DFT results

PBEsol+SOC run on CsErS2 [R-3m], -2.4% biaxial strain in the (0001) plane finished: maximum atom-resolved spin moment = 2.620 μB, magnitude of the largest atomic orbital magnetic moment = 4.078 μB
PBEsol+SOC run on Mn2Ge2STe3 [R3m] (remark: not the ground state) finished: maximum atom-resolved spin moment = 4.316 μB, magnitude of the largest atomic orbital magnetic moment = 0.036 μB
LDA+U run on Cu2FeI4 [I-42m] finished: maximum atom-resolved spin moment = 3.648 μB
r²SCAN run on PbRuTeO6 [P312], +2% biaxial strain in the (0001) plane finished: maximum atom-resolved spin moment = 1.289 μB, elastic strain energy = 9.935 meV per atom, direction-averaged in-plane stress σip (positive for tension) = 5.548 GPa
PBEsol+U run on AgCuF6 [R-3], -1.2% biaxial strain in the (11-20) plane (remark: doubtful: a missing or small moment may come from starting with too little spin, or none) finished: maximum atom-resolved spin moment = 0.006 μB
HSE06 run on TiVO3 [R3c] (remark: not the ground state) finished: maximum atom-resolved spin moment = 2.246 μB, excess enthalpy over a mechanical mixture of R-3c V2O3 and R-3c Ti2O3 = -51.95 meV per atom
HSE06 run on Ba2RuAlO6 [Fm-3m], +4.5% shear strain between [110] and [001] (remark: not the ground state) finished: maximum atom-resolved spin moment = 1.769 μB, elastic strain energy = 10.53 meV per atom, shear stress = 6.166 GPa
r²SCAN+rVV10 run on Na2AuCoO4 [Cm], +0.75% biaxial strain in the (100) plane finished: maximum atom-resolved spin moment = 1.621 μB, elastic strain energy = 0.540 meV per atom, direction-averaged in-plane stress σip (positive for tension) = 0.843 GPa
DD-r²SCANH run on NiY2SiO6 [R-3] finished: maximum atom-resolved spin moment = 1.738 μB
HSE06 run on Ni2SnO4 [Fd-3m] (remark: not the ground state) finished: maximum atom-resolved spin moment = 1.742 μB, ν (Hill average) = 0.346, speed of sound (longitudinal, polycrystalline) = 6.465 km s⁻¹, transverse acoustic velocity vT in polycrystalline form = 3.136 km s⁻¹, elastic Debye temperature θD = 470.3 K
r²SCAN+rVV10 run on SrNi2F6 [P-31m] finished: maximum atom-resolved spin moment = 1.755 μB
r²SCAN+D3(BJ) run on oxygen [P42/mnm], at 3 GPa finished: maximum atom-resolved spin moment = 0.657 μB
r²SCAN run on ZnFeP2O7 [P1] finished: maximum atom-resolved spin moment = 3.477 μB
rVV10 run on LiScNiGe [F-43m], on the lattice of LiScNiSi finished: maximum atom-resolved spin moment = 0.000 μB
HSE06 run on NaCoF6 [R-3] finished: maximum atom-resolved spin moment = 1.705 μB
HSE06 run on MoVSe4 [P-6m2], on the lattice of MoVS4 finished: maximum atom-resolved spin moment = 1.123 μB